First-principles data

DFT-r2SCAN predicts that Sc$_2$ZrNi$_4$Ge$_2$Si$_2$ (Immm) has an interband ε2 (3 eV) of 14 and an interband ε2 (5 eV) of 9.6.

DFT-r2SCAN predicts that SrIr2Ge2 (I4/mmm) has an interband ε2 (3 eV) of 12 and an interband ε2 (5 eV) of 7.4.

DFT-r2SCAN predicts that YAl$_2$ (yttrium dialuminide) (P6$_3$/mmc) has an interband ε2 (3 eV) of 16 and an interband ε2 (5 eV) of 7.7.

r2SCAN+rVV10 predicts that La$_4$O (Pm$\bar{3}$m) has an interband ε2 (0.5 eV) of 79, an interband ε2 (0.75 eV) of 53, an interband ε2 (1 eV) of 50, an interband ε2 (1.25 eV) of 42, an interband ε2 (1.5 eV) of 28 and an interband ε2 (2 eV) of 15.

DFT-r2SCAN gives Ti$_2$MnNiRh$_2$Al$_2$ (P$\bar{4}$m2) an interband ε2 (3 eV) of 23 and an interband ε2 (5 eV) of 9.5.

DFT-r2SCAN predicts that YAuAl$_4$Si$_2$ (R$\bar{3}$m) has an interband ε2 (3 eV) of 16 and an interband ε2 (5 eV) of 9.5.

DFT-r2SCAN predicts that Hf4NiRh (I422) has an interband ε2 (0.5 eV) of 82, an interband ε2 (0.75 eV) of 75, an interband ε2 (1 eV) of 58, an interband ε2 (1.25 eV) of 42, an interband ε2 (1.5 eV) of 32 and an interband ε2 (2 eV) of 20.

DFT-r2SCAN gives Ag$_3$Au$_3$In$_2$ (Pmmm) an interband ε2 (0.5 eV) of 68, an interband ε2 (0.75 eV) of 29, an interband ε2 (1 eV) of 19, an interband ε2 (1.25 eV) of 21, an interband ε2 (1.5 eV) of 16 and an interband ε2 (2 eV) of 11.

DFT-r2SCAN predicts that Pd6SnSb2 (P-62m) has an interband ε2 (3 eV) of 9.5 and an interband ε2 (5 eV) of 6.7.

DFT-r2SCAN predicts that Ca$_3$AuZn$_8$ (R3m) has an interband ε2 (0.5 eV) of 111, an interband ε2 (0.75 eV) of 66, an interband ε2 (1 eV) of 51, an interband ε2 (1.25 eV) of 47, an interband ε2 (1.5 eV) of 32 and an interband ε2 (2 eV) of 20.

r2SCAN+rVV10 predicts that 1T-manganese diselenide (P$\bar{3}$m1) has an interband ε2 (3 eV) of 11 and an interband ε2 (5 eV) of 5.9.

DFT-r2SCAN gives LaWC$_2$ (Pnma) an interband ε2 (3 eV) of 12 and an interband ε2 (5 eV) of 9.3.

DFT-r2SCAN gives La$_2$RuAu (Amm2) an interband ε2 (3 eV) of 13 and an interband ε2 (5 eV) of 7.4.

DFT-r2SCAN gives Mg$_8$Rh$_4$B (Fd$\bar{3}$m) an interband ε2 (0.5 eV) of 89, an interband ε2 (0.75 eV) of 54, an interband ε2 (1 eV) of 24, an interband ε2 (1.25 eV) of 18, an interband ε2 (1.5 eV) of 21 and an interband ε2 (2 eV) of 17.

DFT-r2SCAN gives Zr$_3$Cu$_4$ (I4/mmm) an interband ε2 (3 eV) of 13 and an interband ε2 (5 eV) of 9.8.

DFT-r2SCAN gives Ni$_2$RuPd (P4/mmm) an interband ε2 (3 eV) of 14 and an interband ε2 (5 eV) of 3.9.